* Sc2Zn2O5 (P-3m1): rigid-ion Morse (force field) volume per atom 11.5 Å3/atom
* Cs2MgI4 (I4/mmm): PBEsol C13 7.67 GPa, C33 26.09 GPa, C44 2.38 GPa, Poisson's ratio (Voigt–Reuss–Hill average) 0.326
* Pb4SnSe5 (C2/m), (110) surface, 8.1 Å film: HISS+SOC ionization energy 5.18 eV
* Co4NiSi5 (P4/m): PBEsol+DMFT largest persistent d-electron local moment in the paramagnet 0.167 μB, largest instantaneous d-shell magnetic moment 1.304 μB
* Ba4ScNb3O12 (Im-3m), V_Ba^0, 40-atom cell, chemical potentials of the pure elements: MACE-MPA-0 (machine-learned potential) E_f 2.58 eV
* Cu3VS3Se (R3m), Br_S, 1 of 12 replaced: r2SCAN theoretical largest spacing between adjacent energy levels near the Fermi level 0.404 eV, theoretical electronic gap between occupied and empty levels 0.404 eV
* TiRuCoGe (F-43m): PBEsol C12 200.9 GPa, C44 101.1 GPa, maximum site-projected spin moment 0.822 μB, Poisson's ratio (Voigt–Reuss–Hill average) 0.363, longitudinal wave speed cL in a polycrystal 5.931 km/s, transverse acoustic velocity vT in polycrystalline form 2.751 km/s
* Nb4NiInC2 (P-6m2): r2SCAN volume per atom 14.6 Å3/atom